According to rSCAN, N replacing O (N_O) (site 3 of 4) in Mg₅ZnO₆ in P2/m, No. 10 (doped with 8.33% nitrogen) has a M_tot per cell of 1 Bohr magnetons and a maximum spin magnetic moment on a single atom of 0.440 Bohr magnetons.

At the DFT-PBEsol level, ordered ScAl₂.₅In₀.₅O₆ in R3, No. 146 shows a ρ_calc of 4.575 g/cc, an average nearest-neighbor distance of 1.907 Å, a unit cell dimension a of 5.017 Å, a unit-cell parameter c of 26.56 Å, a mean In–neighbor distance (6 nearest neighbors) of 2.158 Å and a mean Al–neighbor distance (6 nearest neighbors) of 1.938 Å.